Simulation summary

[HSE06 on r2SCAN geometries] non-crystalline InGaZnO4, O atom (bonded to 1 In, 1 Ga and 2 Zn; to 2 In, 1 Ga and 1 Zn without the defect; 3.69 Å from the defect) at an O vacancy (charge +2; the missing O was bonded to 3 In; nearest metals In at 2.1 Å, In at 2.2 Å, In at 2.2 Å, Zn at 3.0 Å and In at 3.2 Å) (remark: such values missed their lab check; a learned potential made the glass): ¹⁷O quadrupolar coupling constant C_Q = -4.23 MHz